Simulation summary

- silicon dangling bond back-bonded to three carbon atoms near the interface of Al2O3 with the (0001) face of 4H-SiC, 0.9 Å into the 4H-SiC from interface 1, the Si face, (0001), of 4H-SiC against Al2O3, total charge 0, reaction: Si• + H2 → Si-H + H: HSE06 (remark: one path at one site in one model; a doubtful saddle; no saddle lies above both ends; this method missed its lab check) forward activation energy 0.26 eV
- initially bare Si(100), with buckled dimers (p(2×2)), then modified (added HBr: 1.7 per nm²), recoil ejection of Br from the surface, kick along the outward normal to the Br atom, which has 1 Br-Si bond to the surface and is outermost, 1.18 nm² cell at 0 K: r²SCAN+rVV10 on r²SCAN geometries (remark: the same calculation in r2SCAN missed its lab check on differences between elements' cohesive energies) frozen-geometry removal energy E_rem of neutral Br 3.76 eV
- 2×1-reconstructed Si(001), otherwise H-terminated, reaction SiHCl3(g) → SiHCl2* + Cl* (dissociative adsorption; SiHCl2 goes to the Si atom and Cl to the Sb atom) at the two atoms of one dimer (bare Si and bare Sb), surface cell area 2.36 nm²: rev-vdW-DF2//r²SCAN+rVV10 (remark: not checked against measurements; other bonds change too; the surface rearranged as it relaxed) reaction energy ΔE, separated reactants → product -0.14 eV
- a free-standing (-111) film of 6 cation layers cut from monoclinic (P21/c) HfO2, bare, doped with 2 Nd for Hf and 1 O vacancy per 44 Å² cell, dopants in the second cation layer: one-shot HSE06 on r²SCAN+rVV10 orbitals and geometries (remark: not checked against measurements; the k-mesh can miss a band edge; 4f levels left out) ionisation potential of the dopant-side surface 7.11 eV, far-side ionization potential (IP) 7.02 eV, surface electron affinity on the side of the slab closer to the dopants 2.23 eV, electron affinity (EA) at the face farther from the dopants 2.15 eV, theoretical energy gap (counting any surface states) 4.88 eV
- HfO2 (space group Pca21), Bi on Hf's site: G0W0 from r²SCAN + r²SCAN relaxation energies (remark: spin-orbit coupling matters here, and is left out; the host's gap may be too narrow; not converged with the cell's size; not checked against measurements) E(+/-) - E_VBM 1.91 eV
- L12 ZrRh3 (space group Pm-3m), r2SCAN structure: HSE06 + Boltzmann transport with a constant mean free path (remark: the same calculation in r2SCAN missed its lab check) ordinary Hall effect (OHE) coefficient at 295 K (weak field, negative for electrons) 1.36 ×10⁻¹⁰ m³/C
- polar Pca2₁ phase of Hf0.5Zr0.5O2 with 6.25 cat.% Sr and compensating vacancies on 3.12% of O sites, coherently strained (111) film, +2% biaxial, disorder represented by one Hf15Zr15Sr2O62 quasirandom cell, single ferroelectric domain, 1-axis long, 3-axis parallel to the fluorite-referenced polarization: PBEsol (remark: not checked against measurements; the polar phase is strongly distorted; the atoms moved further after the cell was relaxed, which leaves some stress) second-order elastic constant C44 67 GPa, second-order elastic constant C55 46 GPa, second-order elastic constant C66 53 GPa
- amorphous InZnO_x (In/Zn = 5/1), O atom (bonded to 3 In and 1 Zn at 2.07 to 2.42 Å), quenched, defect-free, sample ID 1: HSE06 on r²SCAN geometries (remark: such values missed their lab check; a learned potential made the glass) ¹⁷O quadrupole coupling constant (C_Q) 3.76 MHz
- slab of AlN(0001) passivated with NH2 on ¾ of its uppermost Al atoms and NH3 on the remaining ¼, at an added HF coverage of 6.0 per nm², surface unit cell of 1.00 nm²: r²SCAN+rVV10 (remark: the polar slab has an unscreened field) back bonds broken per computational cell 0.0
- adatom of fluorine on the (111)-oriented platinum surface, 2.1 × 10¹⁴ F atoms/cm², lowest-energy position: rev-vdW-DF2 maximum displacement of the host atoms 0.06 Å, host strain energy E_strain 0.03 eV
- a-InGaZnO4 obtained at a quenching rate of 270 K ps⁻¹, In atom (bonded to 5 O; 3.32 Å from the defect) at an O vacancy holding one H (charge -1; as H on metal; the missing O was bonded to 2 In and 1 Ga; nearest metals Zn at 1.7 Å, In at 2.0 Å, In at 2.5 Å, Zn at 3.0 Å and Ga at 3.5 Å): r2SCAN (remark: not checked against measurements; a learned potential made the glass; it may ionize in a larger cell; metals trap two of the electrons, and in HSE06 such forms are almost never as stable as charge +1; without the cell's charged background, about 0.2 eV higher per unit of positive charge; with the core hole its sign may differ) initial-state In 1s core-level binding energy shift relative to the In average in the defect-free film -0.01 eV, initial-state contribution to the In 1s binding energy shift, referenced to the same atom with no defect present 0.10 eV
- Al2O3/Si(001), Al atom (bonded to 4 O at 1.80 to 1.89 Å; 5.8 Å into the amorphous Al2O3 from the interface) in a stack: HSE06 (remark: one small model of the interface) aluminum partial atomic charge (IAO scheme, ground state) 1.38 e
- gas-phase dissociative ionization e⁻ + BH3(SMe2) → BH3 + Me2S⁺ + 2 e⁻: PBE0-D3(BJ)//ωB97X-D3(BJ) (remark: not checked against measurements) thermochemical threshold Eth(0 K) 9.68 eV
- gas-phase reaction SiCl3N(C(CH3)(NCH3))(CH3) → SiCl3N(C(CH3)(N))(CH3) + CH3: a collision-limit estimate on PBE0-D3(BJ) with Lindemann falloff (remark: not checked against measurements) upper bound on the rate constant as log10(k/s⁻¹), 300 °C, 100 Pa N2 -13.4
- the gas-phase reaction SiClI3 → SiClI2 + I: r²SCAN-D4//PBE0-D3(BJ) ΔH_rxn at 298 K 261.5 kJ mol⁻¹
- Ge(100)-(2×1), with one Cl on each dimer atom, recoil ejection of GeCl from the surface, kick along the outward normal to the group GeCl as a whole, which has 3 Ge-Ge bonds to the surface and whose Ge lies 2.03 Å below the highest atom, 1.28 nm² cell at 0 K: r2SCAN mean length of its Ge-Ge bonds to the surface (before the kick) 2.47 Å, Ge-Cl bond length within the group (before the kick) 2.16 Å, net charge of the group from Bader analysis before the impulse -0.01 e
- Si36O75H6 model of amorphous SiO2 with a 1:6 OH-to-Si ratio, one HF molecule, TS geometry at one supercell's bottleneck, ringed by 9 Si and 9 O atoms and centred 2.63 Å from the nearest atom of the empty host, with a closest H–O contact of 1.72 Å: r²SCAN+rVV10 (remark: the glass is a bond-switching model; a lower path may be missing) sum of the net Bader charges of the molecule's atoms -0.03 e, guest molecule bond length 0.946 Å, maximum atomic displacement of the glass 0.89 Å, strain energy E_strain of the host glass 0.09 eV
- clean Si0.5Ge0.5(001)-(2×1) strained to Si (−2.0%), reaction PH3(g) → PH2* + H* (dissociative adsorption) at the two atoms of one dimer (bare Ge and bare Ge), surface cell area 2.36 nm²: transition-state theory on r²SCAN+rVV10 (remark: this method missed its lab check on barriers; one random arrangement of the alloy) common logarithm of the barrier-crossing frequency per free site, in s⁻¹, from the gas at 1 Torr and 400 °C 3.1, common logarithm of the barrier-crossing frequency per free site, in s⁻¹, from the gas at 1 Torr and 600 °C 2.9, common logarithm of the barrier-crossing frequency per free site, in s⁻¹, from the gas at 1 Torr and 800 °C 2.9, common logarithm of the barrier-crossing frequency per free site, in s⁻¹, from the gas at 1 Torr and 1000 °C 2.9
- BCl2* → BCl* + Cl* on Ru(0001): rev-vdW-DF2 (remark: not checked against measurements) reaction energy at infinite separation of the adsorbed species -1.06 eV
- interstitial H in amorphous In-Zn oxide (In:Zn = 1:3), mean over samples, Fermi level at the conduction band minimum, against ½H2: HSE06 (remark: a learned potential made the glass; the activation energy is too high, to judge by measurements) ΔEf(min) + ΔEm(long-range) for charge state +1 0.05 eV
- aqueous cleavage of the Si-Si bond of Si(SiH3)(PH2)(OH)-SiH3 (a cluster model of silicon with phosphorus) by F⁻, with 3 extra explicit water molecules and 1 M etchant, via an associative route other than the lowest route identified: ωB97M-V/SMD//B3LYP-D4 (remark: this method missed its lab check) Gibbs free energy of activation ΔG‡ at 25 °C for the greatest climb from the reactants or any previously reached minimum 65.9 kJ mol⁻¹
- ordered In0.75Al0.25As (space group P-43m), Cr incorporated on the Al sublattice, ordered alloy, elemental reference states for all atomic chemical potentials: HSE06 (remark: a hybrid suits this metal reservoir poorly; not checked against measurements) formation energy (EF = Eg/2) 1.71 eV, most stable charge state with the Fermi level at midgap 0.00 e, energy of formation for net charge +1 with the electron chemical potential at the VBM 1.54 eV, energy of formation for net charge 0 with the electron chemical potential at the VBM 1.71 eV, energy of formation for net charge -1 with the electron chemical potential at the VBM 2.37 eV
- isolated Ru adatom on a pseudomorphic Ir monolayer on Cu(111): transition-state theory on PBEsol (remark: not checked against measurements; functionals disagree on its spin; the added element's arrangement is assumed; the prefactor is assumed, and may be tenfold off) jump rate per path along the easiest diffusion direction at 25 °C 36000 s⁻¹, jump rate per path along the easiest diffusion direction at 100 °C 2.1e+06 s⁻¹, jump rate per path along the easiest diffusion direction at 250 °C 2.2e+08 s⁻¹, jump rate per path along the easiest diffusion direction at 400 °C 3.2e+09 s⁻¹
- amorphous In-Ga-Zn oxide (In:Ga:Zn = 5:1:3), In atom (bonded to 6 O; 3.71 Å from the defect) at an O vacancy holding two H (charge +2; as one H on metal and a hydroxyl; the missing O was bonded to 3 In and 1 Zn; nearest metals In at 2.1 Å, In at 2.1 Å, In at 2.6 Å, Zn at 2.7 Å and In at 3.6 Å): r2SCAN (remark: such values missed their lab check, which had only other elements; a learned potential made the glass; includes a lasting rearrangement of the glass) ¹¹⁵In C_Q 104 MHz, η (EFG) 0.53